First-principles data

Task: estimate the mBEEF result for Nb<sub>5</sub>VMo<sub>2</sub> [C2, no. 5] (under uniaxial strain of -4.5% in the [100] direction).
Answer: calculated bandgap energy 0.00 eV

Task: estimate the Hartree-Fock result for KHS [P2<sub>1</sub>/m, no. 11].
Answer: calculated bandgap energy 10.89 eV

Q: What does HSE06 give for MnPtNi<sub>4</sub> [Cmmm, no. 65] (under uniaxial strain of +1.5% in the [100] direction)?
A: The calculated bandgap energy is 0.00 eV.

Task: estimate the LDA result for Al2S2Se [Imm2].
Answer: calculated bandgap energy 0.94 eV

Task: estimate the LDA result for CoSi [Pnma] (+1.2% biaxial strain in the (001) plane).
Answer: calculated bandgap energy 0.00 eV

Q: What does LDA give for ScZrRuCu [P4mm, no. 99]?
A: The calculated bandgap energy is 0.00 eV.

Task: estimate the GW (G₀W₀@PBEsol) result for KAgGa<sub>2</sub>S<sub>4</sub> [I-42m, no. 121].
Answer: calculated bandgap energy 2.15 eV

Q: What does HSE06 give for Sb<sub>2</sub>AlNAs<sub>2</sub> [P3m1, no. 156]?
A: The calculated bandgap energy is 0.00 eV.

Q: What does HSE06 give for ZrSi2O6 [Cm] (on the lattice of ZrTi2O6)?
A: The calculated bandgap energy is 4.82 eV.

Task: estimate the PBEsol result for TiNbN [P4/nmm, no. 129].
Answer: calculated bandgap energy 0.00 eV

Q: What does HSE06 give for Y<sub>2</sub>Zn<sub>2</sub>NiPtGe<sub>4</sub> [C222, no. 21]?
A: The calculated bandgap energy is 0.00 eV.

Task: estimate the MS2 result for In<sub>3</sub>GaP<sub>2</sub>As<sub>2</sub> [P3m1, no. 156].
Answer: calculated bandgap energy 0.36 eV

Q: What does r2SCAN give for In<sub>4</sub>GaAs<sub>4</sub>Sb [I-4m2, no. 119] ((001)-plane biaxial strain: +1.5%, cell clamped out of plane)?
A: The calculated bandgap energy is 0.00 eV.

Q: What does r2SCAN give for Fr<sub>2</sub>LuAgI<sub>5</sub>Br [I4mm, no. 107]?
A: The calculated bandgap energy is 2.72 eV.

Q: What does PBEsol+DMFT give for HfNbRuZn [I4/mmm]?
A: The calculated bandgap energy is 0.00 eV.

Task: estimate the evGW0@r²SCAN result for AgCNSe [Pnnm, no. 58] (in the AgCNS lattice).
Answer: calculated bandgap energy 3.44 eV